DFT results

| crystal | space group | case | theory | remark | result |
|---|---|---|---|---|---|
| monoclinic (P21/c) HfO2 with Y on 12.5% of the cation sites and Ta on 12.5% of the cation sites | - | stress-free, one quasi-random Hf24Y4Ta4O64 cell | DFT (PBEsol) | not checked against measurements | energy relative to the polar orthorhombic Pca2_1 phase -42.4 meV per formula unit |
| one vanadium atom on an unsupported 1H-NbS₂ monolayer with a pair of sulfur vacancies stacked directly above one another in the two faces | - | - | r2SCAN+rVV10 on rev-vdW-DF2 geometries | this method missed its lab check; noisy, as this method makes the sheet falsely magnetic; a lower state that displaces an atom of the sheet isn't counted; a site away from the opening is lower | E_b at the lowest-energy site, relative to the free atom (positive = bound) 4.76 eV; energy at the most stable site relative to an adatom on the pristine sheet 0.12 eV |
| In-Ga-Zn oxide (amorphous, 3:2:1 metal atomic ratio) | - | O atom (bonded to 2 In and 2 Ga; 3.61 Å from the defect) at interstitial H (charge +1; as a hydroxyl; nearest metals Zn at 2.4 Å, Ga at 2.5 Å, In at 2.6 Å, In at 2.9 Å and Ga at 3.0 Å) | DFT (r2SCAN) | not checked against measurements; a learned potential made the glass; without the cell's charged background, about 0.2 eV higher per unit of positive charge; with the core hole its sign may differ | initial-state contribution to the O 1s binding energy shift from the average over O atoms in the defect-free film 0.52 eV; initial-state oxygen 1s core-electron binding energy minus that of the same atom without the defect 0.13 eV |
| bare RuAl(110) | - | F atom (in F5Mo; bonded to Mo, and to Al of the surface; F-Mo 2.06 Å, F-surface Al 1.84 Å) of reacted MoF6 (split into F5Mo (on Al and Ru) and F (on Al and Ru)), coverage 1.00 per nm² | r2SCAN on r2SCAN+rVV10 geometries | other products may be lower | ground-state QTAIM charge of F -0.80 e; atoms-in-molecules (AIM) charge on F with the core vacancy present and its charge counted -0.09 e; adsorbate Bader electron gain in the core-hole state (overstates charge transfer) 0.55 |
| gaseous Ta(CF3)Cl4 | - | - | PBE0-D3(BJ) | - | Ta-C internuclear separation (center-ligand) 2.257 Å; shortest centre–ligand Ta–Cl bond length 2.248 Å; longest Ta–Cl coordination distance at the Ta center 2.284 Å; partial charge on the central Ta from IAO population analysis 1.27 e; q(Ta) of the central atom from Bader analysis 2.52 e |
| O₆Pb₂TiZr | R3m | interstitial As atom, using elemental reference phases for the atomic chemical potentials | rev-vdW-DF2 with HSE06 band edges | a lower state may be missing; not checked against measurements | formation energy ΔE_f with the Fermi level at the center of the bandgap 3.16 eV; favoured charge state with the Fermi energy at the middle of the band gap 3 e |
| neutral He atom interacting with a neutral Sc atom in vacuum | - | lowest state identified, atoms colliding head-on, vs. initial relative kinetic energy | scalar-relativistic PBE0 | not checked against measurements | minimum internuclear distance at a collision energy of 1 eV 1.722 Å; minimum internuclear distance at a collision energy of 3 eV 1.404 Å; minimum internuclear distance at a collision energy of 10 eV 1.111 Å; minimum internuclear distance at a collision energy of 30 eV 0.833 Å; minimum internuclear distance at a collision energy of 100 eV 0.551 Å; minimum internuclear distance at a collision energy of 300 eV 0.3664 Å |
| MgO | Fm-3m | Fe on Mg's site, charge +1, 5 unpaired electrons, no free-carrier scattering, 1e20 defects/cm³ | HSE06 (partly with r2SCAN force constants) + T-matrix and Boltzmann transport | the same calculation in r2SCAN missed its lab check on dopants that give free carriers; leaves out scattering by the defect's spin or reorientation | mean phonon-defect scattering rate at 2 THz (mass perturbation only) 0.18 ns⁻¹; mean phonon-defect scattering rate at 3 THz (mass perturbation only) 1.2 ns⁻¹; mean phonon-defect scattering rate at 4 THz (mass perturbation only) 6.3 ns⁻¹; mean phonon-defect scattering rate at 6 THz (mass perturbation only) 120 ns⁻¹; mean phonon-defect scattering rate at 8 THz (mass perturbation only) 42 ns⁻¹; mean phonon-defect scattering rate at 12 THz (mass perturbation only) 17 ns⁻¹ |